DFT results

cubic Pt (platinum) [Fm-3m], Fe substituting for Pt at the (111) coherent twin boundary
functional: r²SCAN
remark: this method missed its lab check
change in the fault energy per 1% of sites (estimated for a dilute random solution): -1.3 mJ/m²